Calculations on Al on Y's site next to interstitial O in cubic Y2O3 [Ia-3] (in its lowest form at each charge) with DFT-HSE06 (remark: it may have changed its form; not checked against measurements) yield a strain-induced change in formation energy of the defect in charge state 0, most favourable orientation, (001) biaxial strain of +2% of 27 meV.